Crystal  Symmetry  Functional  Result  expt.
TiWB2  Amm2  r²SCAN  r2SCAN electron-phonon resistivity at 300 K in the lowest-resistivity direction 10.93 μΩ·cm  -
La2Pt3Si5  Ibam  r²SCAN  r2SCAN electron-phonon resistivity at 300 K in the lowest-resistivity direction 34.64 μΩ·cm  -
orthorhombic YIrSi  Pnma, No. 62  r²SCAN  r2SCAN electron-phonon resistivity at 300 K in the lowest-resistivity direction 40.88 μΩ·cm; ρ<sub>max</sub>/ρ<sub>min</sub> over crystal directions in r2SCAN 2.28; r2SCAN electron-phonon resistivity at 77 K in the Ziman approximation 8.79 μΩ·cm; temperature coefficient of the phonon-limited resistivity at 300 K in r2SCAN 0.369 % per K; electron transport lifetime τ<sub>tr</sub> at 300 K (Drude model, r2SCAN) 12.6 fs; plasma energy ħω_p (r2SCAN) 2.65 eV  -
trigonal Y<sub>3</sub>Bi<sub>2</sub>Te  P-3m1, No. 164  r²SCAN  r2SCAN electron-phonon resistivity at 300 K in the lowest-resistivity direction 27.69 μΩ·cm; ρ<sub>max</sub>/ρ<sub>min</sub> over crystal directions in r2SCAN 1.14; r2SCAN electron-phonon resistivity at 77 K in the Ziman approximation 5.47 μΩ·cm; temperature coefficient of the phonon-limited resistivity at 300 K in r2SCAN 0.349 % per K; electron transport lifetime τ<sub>tr</sub> at 300 K (Drude model, r2SCAN) 12.8 fs; plasma energy ħω_p (r2SCAN) 3.63 eV  -
orthorhombic La<sub>3</sub>Au<sub>4</sub>Si<sub>4</sub>  Immm, No. 71  r²SCAN  r2SCAN electron-phonon resistivity at 300 K in the lowest-resistivity direction 38.03 μΩ·cm  -
ZrIn  P4/mmm  r²SCAN  r2SCAN electron-phonon resistivity at 300 K in the lowest-resistivity direction 11.89 μΩ·cm; ρ<sub>max</sub>/ρ<sub>min</sub> over crystal directions in r2SCAN 2.53; r2SCAN electron-phonon resistivity at 77 K in the Ziman approximation 2.56 μΩ·cm; temperature coefficient of the phonon-limited resistivity at 300 K in r2SCAN 0.355 % per K; electron transport lifetime τ<sub>tr</sub> at 300 K (Drude model, r2SCAN) 12.9 fs; plasma energy ħω_p (r2SCAN) 5.05 eV  -
orthorhombic LaGeSb  Cmcm, No. 63  r²SCAN  r2SCAN electron-phonon resistivity at 300 K in the lowest-resistivity direction 13.11 μΩ·cm; ρ<sub>max</sub>/ρ<sub>min</sub> over crystal directions in r2SCAN 12.77; r2SCAN electron-phonon resistivity at 77 K in the Ziman approximation 4.02 μΩ·cm; temperature coefficient of the phonon-limited resistivity at 300 K in r2SCAN 0.351 % per K; electron transport lifetime τ<sub>tr</sub> at 300 K (Drude model, r2SCAN) 11.4 fs; plasma energy ħω_p (r2SCAN) 4.42 eV  -
orthorhombic ScPtSi<sub>2</sub>  Pnma, No. 62  r²SCAN  r2SCAN electron-phonon resistivity at 300 K in the lowest-resistivity direction 25.94 μΩ·cm; ρ<sub>max</sub>/ρ<sub>min</sub> over crystal directions in r2SCAN 3.13; r2SCAN electron-phonon resistivity at 77 K in the Ziman approximation 5.91 μΩ·cm; temperature coefficient of the phonon-limited resistivity at 300 K in r2SCAN 0.381 % per K; electron transport lifetime τ<sub>tr</sub> at 300 K (Drude model, r2SCAN) 8.7 fs; plasma energy ħω_p (r2SCAN) 3.52 eV  -
CaF2-type cobalt disilicide  -  r²SCAN  r2SCAN electron-phonon resistivity at 300 K in the lowest-resistivity direction 9.01 μΩ·cm; ρ<sub>max</sub>/ρ<sub>min</sub> over crystal directions in r2SCAN 1.00; r2SCAN electron-phonon resistivity at 77 K in the Ziman approximation 0.74 μΩ·cm; temperature coefficient of the phonon-limited resistivity at 300 K in r2SCAN 0.419 % per K; electron transport lifetime τ<sub>tr</sub> at 300 K (Drude model, r2SCAN) 12.6 fs; plasma energy ħω_p (r2SCAN) 6.55 eV  plasma energy 5.8 eV (optical)
Y5GeS4  I4/m  r²SCAN  r2SCAN electron-phonon resistivity at 300 K in the lowest-resistivity direction 21.10 μΩ·cm  -
SrTa2Os2  I4/mmm  r²SCAN  r2SCAN electron-phonon resistivity at 300 K in the lowest-resistivity direction 34.55 μΩ·cm; ρ<sub>max</sub>/ρ<sub>min</sub> over crystal directions in r2SCAN 1.07; r2SCAN electron-phonon resistivity at 77 K in the Ziman approximation 6.75 μΩ·cm; temperature coefficient of the phonon-limited resistivity at 300 K in r2SCAN 0.350 % per K; electron transport lifetime τ<sub>tr</sub> at 300 K (Drude model, r2SCAN) 9.3 fs; plasma energy ħω_p (r2SCAN) 3.86 eV  -
orthorhombic Pr<sub>2</sub>Ni<sub>3</sub>Si<sub>5</sub>  Ibam, No. 72  r²SCAN  r2SCAN electron-phonon resistivity at 300 K in the lowest-resistivity direction 19.76 μΩ·cm  -
rhombohedral Li<sub>3</sub>In<sub>2</sub>  R-3m, No. 166  r²SCAN  r2SCAN electron-phonon resistivity at 300 K in the lowest-resistivity direction 10.33 μΩ·cm  -
orthorhombic Zr<sub>3</sub>GaN  Cmcm, No. 63  r²SCAN  r2SCAN electron-phonon resistivity at 300 K in the lowest-resistivity direction 17.46 μΩ·cm  -
monoclinic Zr<sub>5</sub>TaN<sub>6</sub>  C2/m, No. 12  r²SCAN  r2SCAN electron-phonon resistivity at 300 K in the lowest-resistivity direction 27.22 μΩ·cm  -
Zr2TaC3  C2/m  r²SCAN  r2SCAN electron-phonon resistivity at 300 K in the lowest-resistivity direction 16.86 μΩ·cm  -
rhombohedral V<sub>3</sub>N<sub>2</sub>  R-3c, No. 167  r²SCAN  r2SCAN electron-phonon resistivity at 300 K in the lowest-resistivity direction 52.86 μΩ·cm; ρ<sub>max</sub>/ρ<sub>min</sub> over crystal directions in r2SCAN 1.04; r2SCAN electron-phonon resistivity at 77 K in the Ziman approximation 4.01 μΩ·cm; temperature coefficient of the phonon-limited resistivity at 300 K in r2SCAN 0.437 % per K; electron transport lifetime τ<sub>tr</sub> at 300 K (Drude model, r2SCAN) 7.7 fs; plasma energy ħω_p (r2SCAN) 3.41 eV  -
monoclinic Ti<sub>2</sub>V<sub>2</sub>C<sub>3</sub>  C2/c, No. 15  r²SCAN  r2SCAN electron-phonon resistivity at 300 K in the lowest-resistivity direction 32.95 μΩ·cm; ρ<sub>max</sub>/ρ<sub>min</sub> over crystal directions in r2SCAN 1.22; r2SCAN electron-phonon resistivity at 77 K in the Ziman approximation 2.03 μΩ·cm; temperature coefficient of the phonon-limited resistivity at 300 K in r2SCAN 0.487 % per K; τ<sub>Drude</sub>(300 K) 17.7 fs; plasma energy ħω_p (r2SCAN) 2.74 eV  -
Zr8O2N3  C2/m  r²SCAN  r2SCAN electron-phonon resistivity at 300 K in the lowest-resistivity direction 59.43 μΩ·cm  -
YNi2Ga5  Immm  r²SCAN  r2SCAN electron-phonon resistivity at 300 K in the lowest-resistivity direction 12.44 μΩ·cm; ρ<sub>max</sub>/ρ<sub>min</sub> over crystal directions in r2SCAN 1.53; r2SCAN electron-phonon resistivity at 77 K in the Ziman approximation 2.69 μΩ·cm; temperature coefficient of the phonon-limited resistivity at 300 K in r2SCAN 0.353 % per K; electron transport lifetime τ<sub>tr</sub> at 300 K (Drude model, r2SCAN) 11.8 fs; plasma energy ħω_p (r2SCAN) 5.27 eV  -
tetragonal ScHf<sub>2</sub>Sb  P4<sub>2</sub>/mmc, No. 131  r²SCAN  r2SCAN electron-phonon resistivity at 300 K in the lowest-resistivity direction 58.00 μΩ·cm; ρ<sub>max</sub>/ρ<sub>min</sub> over crystal directions in r2SCAN 1.60; r2SCAN electron-phonon resistivity at 77 K in the Ziman approximation 15.37 μΩ·cm; temperature coefficient of the phonon-limited resistivity at 300 K in r2SCAN 0.347 % per K; electron transport lifetime τ<sub>tr</sub> at 300 K (Drude model, r2SCAN) 5.1 fs; plasma energy ħω_p (r2SCAN) 3.53 eV  -
trigonal ZrTa<sub>2</sub>C<sub>3</sub>  P-3m1, No. 164  r²SCAN  r2SCAN electron-phonon resistivity at 300 K in the lowest-resistivity direction 19.23 μΩ·cm; ρ<sub>max</sub>/ρ<sub>min</sub> over crystal directions in r2SCAN 1.07; r2SCAN electron-phonon resistivity at 77 K in the Ziman approximation 2.65 μΩ·cm; temperature coefficient of the phonon-limited resistivity at 300 K in r2SCAN 0.423 % per K; electron transport lifetime τ<sub>tr</sub> at 300 K (Drude model, r2SCAN) 6.0 fs; plasma energy ħω_p (r2SCAN) 6.37 eV  -
ScNi2Ga  Fm-3m  r²SCAN  r2SCAN electron-phonon resistivity at 300 K in the lowest-resistivity direction 19.88 μΩ·cm  -
hexagonal ThMgCd<sub>4</sub>  P6/mmm, No. 191  r²SCAN  r2SCAN electron-phonon resistivity at 300 K in the lowest-resistivity direction 17.68 μΩ·cm  -